Formula & Space group & Case & Method & Remark & Result \\
\hline
Y2LuGaO & P4/mmm & P = 15 GPa & r2SCAN+rVV10 & - & average DOS within approximately ±0.2 eV of the Fermi level 0.438 states/eV per atom \\
Zn2OCl2 & P-3m1 & - & HSE06+D3 & - & ρ 4.469 g/cc; ⟨dNN⟩ 2.303 Å; lattice parameter a 3.313 Å; unit-cell parameter c 8.510 Å; ⟨dNN⟩ (O site, 6-fold coordination) 2.244 Å \\
MgGeZn2SO3 & Pmm2 & - & r2SCAN & doubtful & electron band mass 0.75 m_0 \\
W2RhAl & I4/mmm & using the W2RhCo cell parameters & HSE06 & - & average DOS within approximately ±0.2 eV of the Fermi level 0.524 states/eV per atom; Fermi velocity averaged over the Fermi surface 5.415 10⁵ m/s \\
Ni3PtAl4 & Pmmm & on the lattice of Ru3PtAl4 & LDA (VWN) & - & average DOS within approximately ±0.2 eV of the Fermi level 0.394 states/eV per atom \\
Sc2AlGaN4 & C2/m & - & LDA & doubtful & electron band mass 0.43 m_0 \\
CuRh3 & I4/mmm & - & optPBE-vdW & - & ΔEf 0.03 eV/atom \\
TaNi & P4/mmm & using the TaPd cell parameters & rMS-RPBEl & - & calculated band gap Eg 0.00 eV \\
Ti4Pt4SiGe3 & P-43m & - & PBEsol & - & Voigt–Reuss–Hill shear modulus 66.78 GPa; polycrystalline Young's modulus (Hill) 177.3 GPa; frequency of the highest optical mode at Γ in the computed cell 340.4 cm^-1; ΔE_mix vs. F-43m TiPtGe and F-43m TiPtSi -1.111 meV per atom; VRH Poisson's ratio 0.328; polycrystalline longitudinal sound velocity 5.141 km/s \\
B5N3PAs & Imm2 & +0.75% shear deformation between [001] and [100] & PBEsol & - & E_strained − E_unstrained 0.353 meV per atom; shear stress τ 1.828 GPa \\
MoAg2Cu & I4/mmm & - & HSE06 & - & ΔEf 0.81 eV/atom \\
CrNiIrPt & Pmmm & - & HSE06 & doubtful & ΔEf -0.20 eV/atom \\